| compound | symmetry | case | method | remark | result | experimental value |
|---|---|---|---|---|---|---|
| the reaction CH3C(C)OH* → CH3C(C)O* + H* on Ru/Si-terminated CsCl-type RuSi(110) | - | - | harmonic transition-state theory on rev-vdW-DF2 | this method missed its lab check on barriers | log10 of the forward rate constant in s⁻¹ (200 °C) 8.9; log10 of the forward rate constant in s⁻¹ (300 °C) 9.7; log10 of the forward rate constant in s⁻¹ (400 °C) 10.3; log10 of the backward rate constant in s⁻¹ (300 °C, per site at unit coverages) 8.8 | - |
| amorphous indium gallium zinc oxide with an atomic ratio of In:Ga:Zn = 1:4:1 | - | O atom (neighbours Ga at 1.88 Å (which has 5 O), Ga at 1.89 Å (4 O), Ga at 1.90 Å (3 O); 2.93 Å from the defect) at an O vacancy (charge +1; the missing O was bonded to 1 In and 2 Ga; nearest metals Ga at 1.8 Å, Ga at 2.0 Å, In at 3.1 Å, Ga at 3.2 Å and Zn at 3.3 Å) | HSE06 on r2SCAN geometries | not checked against measurements; a learned potential made the glass; this form is never the stable one in HSE06 | isotropic ¹⁷O hyperfine coupling -63.1 MHz; principal ¹⁷O hyperfine value (smallest in size) -54.8 MHz; principal ¹⁷O hyperfine value (middle in size) -55.2 MHz; principal ¹⁷O hyperfine value (largest in size) -79.4 MHz | - |
| the reaction CH3OH* → CH3O* + H* on Si-terminated hexagonal MoSi2(10-11) | - | - | RPBE//rev-vdW-DF2 | - | activation barrier from the adsorbed reactant 0.45 eV; energy of the transition state relative to the gas-phase reactant 0.41 eV | - |
| free-standing ZrO₂ slab (parent phase: monoclinic P21/c, orientation: (1̄11), cation layers: 3) | - | 4 O removed per 44 Å² of each surface, with 2 F added in place of each | r2SCAN+rVV10 | not checked against measurements | change from the bulk in the spacing between cation layers 1 and 2 (counted from the surface, mean of both faces) 5.3 % | - |
| bond-breaking step MoCl₂* → MoCl* + Cl* on chlorine-precovered molybdenum (110), 7.1 Cl nm⁻² | - | surface cell area 1.12 nm² | r2SCAN+rVV10//rev-vdW-DF2 | the same calculation in rev-vdW-DF2 missed its lab check on clean surfaces' barriers; the saddle has no imaginary mode on a rigid slab; the layer rearranges into a higher form than its reference, and a lower one may exist | energy of the transition state less that on the clean surface, both relative to the gas 2.00 eV | - |
| a-Al₂O₃ with a surface OH coverage of 7.2 per nm² | - | reaction O-H* + MoO2Cl2 → O-MoO2Cl* + HCl at a full inhibitor layer of CF3COOH (bound by CF3COOH + OH* → C2O2F3* + H2O; 3.6 per nm²), 1.11 nm² supercell | ωB97M-V//r2SCAN+rVV10 | not checked against measurements; one patch of a glass that a learned potential made; other bonds change too; the slab has a lower form | reaction energy (from the separated reactants to the adsorbed products) -0.03 eV; reaction energy (from the separated reactants to the separated products) 0.09 eV | - |
| Janus WSSe monolayer (S-W-Se, Se facing up) on a single WSe₂ layer in AbA CbC registry | - | registry given bottom first, anions in caps, strained to a shared lattice constant a | HSE06 on r2SCAN+rVV10 geometries | not checked against measurements | calculated band gap 1.3 eV | - |
| NbAs | I41md | free-standing 0.43 nm diameter [110] nanowire, 4 atoms per repeat, as Nb2As2 | RPBE on rescaled r2SCAN geometries | - | largest atomic magnetic moment 1.16 μB; lowest atomic magnetic moment (negative if opposed to the largest) -0.77 μB; net sum of the atomic magnetic moments (per 4-atom cell) 0.39 μB | - |
| gas-phase reaction SiH(NMe2)3 + HF → SiHF(NMe2)2 + HNMe2 | - | - | r2SCAN-D4//PBE0-D3(BJ) | not checked against measurements; the barrier from the reactants' complex may be much higher | activation enthalpy at 298 K (one step, from separated reactants) -6.4 kJ/mol | - |
| Si(100)-2×1 with the dangling bond of every dimer atom saturated by one H | - | etch step (*O)(*Si)(*SiH)SiF + HF(g) → (*Si)(*SiH)SiF2···*OH (HF adding across the Si-O back bond; O inserted in one of its back bonds), 1.18 nm² surface cell | transition-state theory on r2SCAN+rVV10 | this method missed its lab check on barriers | log10 of the rate of crossing the barrier in s⁻¹ (from the gas at 1 Torr, per free site, 25 °C) -8.8; log10 of the rate of crossing the barrier in s⁻¹ (from the gas at 1 Torr, per free site, 250 °C) -3.9; log10 of the rate of crossing the barrier in s⁻¹ (from the gas at 1 Torr, per free site, 600 °C) -1.2; log10 of the rate constant of crossing the barrier in s⁻¹ (from the adsorbed state, 25 °C) -5.7; log10 of the rate constant of crossing the barrier in s⁻¹ (from the adsorbed state, 250 °C) 1.8; log10 of the rate constant of crossing the barrier in s⁻¹ (from the adsorbed state, 600 °C) 5.8 | - |
| Ni-doped polar orthorhombic HfO₂ (Pca2₁) with Ni on 6.25% of cation sites and charge-compensating vacancies on 3.12% of O sites | - | fully relaxed at zero stress, one Hf₃₀Ni₂O₆₂ special quasirandom structure, uniform switching path that exchanges the polar and spacer layers | r²SCAN | not checked against measurements | energy of the reversed state relative to the start, with the dopants left in place 33.1 meV per formula unit; spontaneous polarization (half the charge switched along c) 44.2 μC/cm² | - |
| TiN(111) capped by 1 ML O in the next-layer N positions, with one in three O bearing H | - | reaction OH* + BuPO3H2 → O2P(OH)Bu* + H2O (BuPO3H2 = butylphosphonic acid), 0.93 nm² supercell | optB88-vdW//r2SCAN+rVV10 | r2SCAN+rVV10 missed its lab check on barriers; from a constrained structure, not a true saddle | activation barrier (from the adsorbed state) 2.38 eV; transition-state energy (relative to the separated reactants) 0.77 eV | - |
| amorphous SiO2 with 4.1 OH per nm² | - | band of the O-H stretch of hydrogen-bonded OH bonded to Si (the higher in wavenumber of 2 such; 2 modes per cell), 1.5 nm² cell | HSE06-D3(BJ) | not checked against measurements; one small patch, and a learned potential made the glass | infrared intensity (per cell, field normal to the surface) 20 km/mol | - |
| the gas-phase dissociative ionization e⁻ + ReOCl → ReCl⁺ + O + 2 e⁻ | - | - | B2GP-PLYP-D3(BJ)//ωB97X-D3(BJ) | not checked against measurements; includes a large, rough spin-orbit shift | thermochemical threshold energy at 0 K 14.79 eV | - |
| beta-Si₃N₄ | - | point defect B_Si, q = -1, n_def = 1 × 10²⁰ cm⁻³, no scattering by free carriers | PBEsol (partly with r2SCAN force constants) + T-matrix and Boltzmann transport | the same calculation in r2SCAN missed its lab check on dopants that give free carriers; this method makes the pure crystal's conductivity far too high | mean phonon-defect scattering rate from the mass change alone (2 THz) 0.056 ns⁻¹; mean phonon-defect scattering rate from the mass change alone (3 THz) 0.34 ns⁻¹; mean phonon-defect scattering rate from the mass change alone (4 THz) 0.77 ns⁻¹; mean phonon-defect scattering rate from the mass change alone (6 THz) 4.6 ns⁻¹; mean phonon-defect scattering rate from the mass change alone (8 THz) 16 ns⁻¹; mean phonon-defect scattering rate from the mass change alone (12 THz) 25 ns⁻¹ | - |
| Ru atom occupying an Pd site in amorphous Pd₈₀Si₂₀ | - | avg. over sites | PBEsol on r2SCAN geometries | not checked against measurements; a learned potential made the glass; some hops don't start from their lowest state; some hops differ from the host atom's; only 2 sites gave a value; sites were chosen for an easy hop of the host's atom | binding energy to a neighbouring Pd vacancy (positive if they attract) -0.17 eV | - |
| O⁻ production by DEA to gas-phase VO₂(OH) with VO(OH) as the neutral fragment | - | - | B2GP-PLYP-D3(BJ)//ωB97X-D3(BJ) | not checked against measurements | thermochemical threshold energy at 0 K 4.95 eV | - |
| L21 Ni₂TiIn | - | - | r²SCAN | the lattice has imaginary phonons at 295 K in one or more functionals | lattice constant a 6.067 Å | a = 6.099 Å (Cu2MnAl type) |
| bare Ru(0001) | - | reaction Ta(NMe2)5 → C10H29N5Ta* + H* (by C-H scission; Ta(NMe2)5 = pentakis(dimethylamido)tantalum), 1.01 nm² cell, gas at 10 Pa | transition-state theory on optB88-vdW//r2SCAN+rVV10 | r2SCAN+rVV10 missed its lab check on sticking probabilities; with estimated vibrations | Arrhenius activation energy of the reaction from the adsorbed state (250 °C) 0.18 eV; log10 of the rate constant of the reaction from the adsorbed state in s⁻¹ (250 °C) 11.4; log10 of the reverse rate constant in s⁻¹ (250 °C) 3.2; log10 of the reaction probability per collision (250 °C) 0.0 | - |
| gas-phase reaction AlH(CH3)F → Al(CH3)F + H | - | - | a collision-limit estimate on PBE0-D3(BJ) with Lindemann falloff | not checked against measurements | log10 of an upper bound on the rate constant in s⁻¹ (300 °C, in 100 Pa of N2) -14.1 | - |
| bare W(110) | - | reaction MoO2Cl2 → MoOCl2* + O* at a full inhibitor layer of 3-hexyne (bound by hexyne → C6H9* + ½ H2; 3.4 per nm²), 1.48 nm² cell, gas at 10 Pa | transition-state theory on rev-vdW-DF2//r2SCAN+rVV10 | not checked against measurements; from a constrained structure, not a true saddle; the top may be a constrained point on the way into the layer; with estimated vibrations | log10 of the net rate per site in s⁻¹, ignoring competing reactions (250 °C) -2.4; log10 of the net rate per site in s⁻¹, ignoring competing reactions (400 °C) -2.0; log10 of the net rate per site in s⁻¹, ignoring competing reactions (550 °C) -1.7 | - |
| P-doped silica glass (PSG, atomic P/Si = 1/8, Si₃₂P₄O₇₄ supercell) | - | reaction P=O + NH3 → P(NH2)-OH of one molecule with one P=O bond, at a representative 1.46 Å P=O bond, attack at the P of the PO₄ unit with bonds of 1.46, 1.55, 1.57 and 1.58 Å, double-bond O linked to 1 P | r2SCAN+rVV10 | not checked against measurements; the glass is a bond-switching model; other bonds change too | energy of the molecule beside the bond before it reacts (relative to the free gas and the empty glass) -0.15 eV | - |
| elementary step AlH₂I* → AlHI* + H* at the Al/Ir-terminated (110) surface of IrAl | - | - | harmonic transition-state theory on optB88-vdW//rev-vdW-DF2 | the same calculation in rev-vdW-DF2 missed its lab check on barriers; a bond is so stretched that an adsorbate may be little more than its pieces | log10 of the forward rate constant in s⁻¹ (200 °C) 12.5; log10 of the forward rate constant in s⁻¹ (300 °C) 12.7; log10 of the forward rate constant in s⁻¹ (400 °C) 12.8; log10 of the backward rate constant in s⁻¹ (300 °C, per site at unit coverages) 9.6 | - |
| a-HfO₂ with a surface OH coverage of 6.7 per nm² | - | reaction O-H* + Hf(MeCp)2Me(OMe) → O-Hf(MeCp)2Me* + MeOH (Hf(MeCp)2Me(OMe) = methoxo(methyl)bis(methylcyclopentadienyl)hafnium) at a full inhibitor layer of (dimethylamino)trimethylsilane (bound by SiMe3(NMe2) + H* → SiC3H9* + C2H7N; 2.5 per nm²), less one molecule per cell,, 1.19 nm² supercell | r2SCAN+rVV10 | not checked against measurements; one patch of a glass that a learned potential made | transition-state energy (relative to the separated reactants) 0.42 eV; activation barrier (from the adsorbed state) 1.55 eV; shift of the transition-state energy by the inhibitor (inhibited less uninhibited surface, each at its best site) 1.13 eV; reaction energy (from the separated reactants to the adsorbed products) -0.72 eV; reaction energy (from the separated reactants to the separated products) 0.21 eV | - |
| reaction MoCp2(NH)* → MoCp(NH)* + (Cp)* on Mo/N-terminated β-Mo2N(001) | - | - | harmonic transition-state theory on optB88-vdW//rev-vdW-DF2 | the same calculation in rev-vdW-DF2 missed its lab check on barriers; the barrier may be far too high, as the path may not begin at the reactant's lowest pose | log10 of the backward rate constant in s⁻¹ (300 °C, per site at unit coverages) -0.2 | - |
| H atom transfer from adsorbed SiH₂Br to the Si-terminated NbSi₂(101̄2) surface, leaving SiHBr* | - | - | harmonic transition-state theory on rev-vdW-DF2 | this method missed its lab check on barriers; further bonds break past the saddle | log10 of the forward rate constant in s⁻¹ (200 °C) 13.0; log10 of the forward rate constant in s⁻¹ (300 °C) 13.1; log10 of the forward rate constant in s⁻¹ (400 °C) 13.1; log10 of the backward rate constant in s⁻¹ (300 °C, per site at unit coverages) 9.6 | - |
| gaseous GeMe3(iBu) | - | - | PBE0-D3(BJ) | - | dipole moment 0.12 D; HOMO energy -7.56 eV; calculated HOMO-LUMO gap 7.29 eV; zero-point energy 608.4 kJ/mol; standard entropy at 298 K 476 J/(mol K); harmonic wavenumber of the strongest infrared band 837 cm-1 | - |
| H interstitial defect in a low-density amorphous InGaZnO₄ network (5.24 g cm⁻³) | - | - | HSE06 | a learned potential made the glass; the activation energy is too high, to judge by measurements | standard deviation over samples of the long-range migration barrier from the deepest site (charge +1) 0.15 eV | - |
| Si2N2O | Cmc21 | vacancy of N next to interstitial H, charge -1, spin 1/2, about C1 symmetry, nucleus: O with 2 Si at 1.62 to 1.66 Å, 1.66 Å from the atom with the most spin | DD-PBE0 on HSE06 geometries | this charge is never the stable one | isotropic ¹⁷O hyperfine coupling a -9.64 MHz; axial ¹⁷O hyperfine coupling b (A∥ = a + 2b) -2.96 MHz; quadrupole coupling eQVzz/h of ¹⁷O -4.45 MHz; net spin on the atom (in its Voronoi cell) 0.019 electrons | - |
| pristine Cu(100) | - | ordered monolayer of the carboxylic acid C19H38O2 (R-COOH → RCOO* + ½ H2, R = octadecyl), 4.51 molecules/nm², 2 per cell | optB88-vdW on rev-vdW-DF2 geometries | this kind of calculation missed its lab check; such changes were mostly too negative; noisy by about 0.05 eV | change in work function on coating -0.75 eV | - |
| the gas-phase protolysis MoO2Cl2 + (CH3)2NNH2 → MoO2(CH3N(CH3)NH)Cl + HCl | - | - | transition-state theory with Eckart tunneling on PW6B95-D3(BJ)//ωB97X-D3(BJ) | the same calculation in ωB97M-V missed its lab check on rates | log10 of the rate constant in cm³ molecule⁻¹ s⁻¹ (100 °C, high-pressure limit) -18.0; log10 of the rate constant in cm³ molecule⁻¹ s⁻¹ (200 °C, high-pressure limit) -17.5; log10 of the rate constant in cm³ molecule⁻¹ s⁻¹ (300 °C, high-pressure limit) -17.1; log10 of the rate constant in cm³ molecule⁻¹ s⁻¹ (400 °C, high-pressure limit) -16.8 | - |
| MeCp adsorbed on Rh(111) | - | - | rev-vdW-DF2 | - | net Bader charge on the adsorbate -0.12 e; work function change on adsorption (one adsorbate per 1.01 nm²) -1.01 eV; highest harmonic wavenumber of the adsorbate 3082 cm-1 | - |